{"formula": "delta′-NbN", "case": "+1.6% uniaxial strain along [0001]", "xc": "GGA-PBEsol", "remark": "without LO-TO splitting", "highest zone-center phonon frequency [cm-1]": 645}
{"formula": "HgCdBe₂Te₄", "sg": "I4̄", "xc": "PET-OMat-S+D3(BJ) (machine-learned potential)", "remark": "without LO-TO splitting", "highest zone-center phonon frequency [cm-1]": 475}